Calculated properties

MgLa2HfO6 (P21/c, #14), N incorporated on the O sublattice (site 1 of 3), substitution level 1/24 / r²SCAN / total spin moment m_s of the cell 1 Bohr magnetons / maximum local spin moment 0.691 Bohr magnetons
rock-salt CdS, Sn incorporated on the S sublattice, substitution level 1/16 / LDA (VWN) (remark: doubtful: the moment doesn't fit the electron count, so bands are partly filled on this k-mesh) / total spin moment m_s of the cell 1.102 Bohr magnetons / maximum local spin moment 0.166 Bohr magnetons
β-InSe, Fe incorporated on the In sublattice, substitution level 1/16 / TASK / total spin moment m_s of the cell 5 Bohr magnetons / maximum local spin moment 3.842 Bohr magnetons
NiTa2O6 (P42/mnm), Ge substituting for Ni, 1 in 4 / BEEF-vdW / total spin moment m_s of the cell 5.999 Bohr magnetons / maximum local spin moment 1.582 Bohr magnetons
ScTeI (P3m1, #156), neutral vacant Te site, 27-atom supercell / rVV10 / total spin moment m_s of the cell 2 Bohr magnetons / maximum local spin moment 0.275 Bohr magnetons
monoclinic LaTaO4, Sn incorporated on the Ta sublattice, doped with 25% tin / GGA-PBEsol / total spin moment m_s of the cell 0.953 Bohr magnetons / maximum local spin moment 0.145 Bohr magnetons
chalcopyrite CuInS2 (I-42d, #122), Te incorporated on the In sublattice, substitution level 1/8 / r²SCAN (remark: doubtful) / total spin moment m_s of the cell 0.333 Bohr magnetons / maximum local spin moment 0.072 Bohr magnetons
GaF3 (Cmcm, #63), neutral vacant F site (site 2 of 4), 24-atom supercell / LDA (remark: doubtful: the moment doesn't fit the electron count, so bands are partly filled on this k-mesh) / total spin moment m_s of the cell 0.625 Bohr magnetons / maximum local spin moment 0.085 Bohr magnetons
LaH2Cl, neutral Cl vacancy in a sheet, 72-atom cell / r²SCAN / total spin moment m_s of the cell 1 Bohr magnetons / maximum local spin moment 0.056 Bohr magnetons
Ta2GeO6 (Cc, #9), In incorporated on the Ge sublattice, substitution level 1/4 / GGA-PBEsol / total spin moment m_s of the cell 1 Bohr magnetons / maximum local spin moment 0.211 Bohr magnetons
wurtzite CdTe (P63mc), Ir substituting for Cd, 1 in 18 / HSE / total spin moment m_s of the cell 3 Bohr magnetons / maximum local spin moment 1.640 Bohr magnetons
ordered AlP0.4Sb0.6 (I-4m2, #119), neutral vacant Al site (site 2 of 3), 50-atom supercell / PBEsol+D3(BJ) (remark: doubtful: the moment doesn't fit the electron count, so bands are partly filled on this k-mesh) / total spin moment m_s of the cell 0.742 Bohr magnetons / maximum local spin moment 0.095 Bohr magnetons
CsBaIrH6 (F-43m), neutral Cs vacancy, 72-atom cell / HLE16 / total spin moment m_s of the cell 0.999 Bohr magnetons / maximum local spin moment 0.162 Bohr magnetons
palmierite-type Sr3V2O8, Sc incorporated on the Sr sublattice (6-fold site), substitution level 1/12 / optPBE-vdW / total spin moment m_s of the cell 1.004 Bohr magnetons / maximum local spin moment 0.131 Bohr magnetons
CrMnO4 (Cmcm, #63), Sc incorporated on the Cr sublattice, substitution level 1/6 / GGA-PBEsol (remark: not the ground state; doubtful: the moment doesn't fit the electron count, so bands are partly filled on this k-mesh) / total spin moment m_s of the cell 26.72 Bohr magnetons / maximum local spin moment 3.380 Bohr magnetons
wolframite-type ScNbO4 (P2/c), Ge substituting for Nb, 1 in 8 / GGA-PBEsol / total spin moment m_s of the cell 1 Bohr magnetons / maximum local spin moment 0.224 Bohr magnetons
KTaN2 (I-42d, #122), neutral vacant K site, 32-atom supercell / RS-DDH (remark: doubtful) / total spin moment m_s of the cell 0.500 Bohr magnetons / maximum local spin moment 0.078 Bohr magnetons
MgZn3S2Se2 (P3m1, #156), Ag incorporated on the Zn sublattice (site 4 of 6), substitution level 1/18 / GGA-PBEsol (remark: doubtful) / total spin moment m_s of the cell 0.461 Bohr magnetons / maximum local spin moment 0.064 Bohr magnetons
MgSiO3 post-perovskite (Cmcm), Ti substituting for Mg, 1 in 10 / r²SCAN / total spin moment m_s of the cell 2 Bohr magnetons
ScGa5N6 (P3m1), C substituting for N (site 2 of 6), 1 in 18 / r²SCAN / total spin moment m_s of the cell 1 Bohr magnetons / maximum local spin moment 0.370 Bohr magnetons
MgCN2 (R-3m), Ge substituting for N, 1 in 32 / LDA / total spin moment m_s of the cell 1 Bohr magnetons / maximum local spin moment 0.583 Bohr magnetons
KNaTiF6 (P312, #149), neutral interstitial Cu, 27-atom supercell / HLE16 / total spin moment m_s of the cell 1 Bohr magnetons / maximum local spin moment 0.541 Bohr magnetons
Cs2PtF6 (P-3m1, #164), Sr incorporated on the Cs sublattice, doped with 25% strontium / r²SCAN / total spin moment m_s of the cell 1 Bohr magnetons / maximum local spin moment 0.697 Bohr magnetons
tetragonal perovskite SrRuO3 (I4/mcm, #140), Si incorporated on the Ru sublattice, substitution level 1/8 / HSE / total spin moment m_s of the cell 14 Bohr magnetons / maximum local spin moment 1.693 Bohr magnetons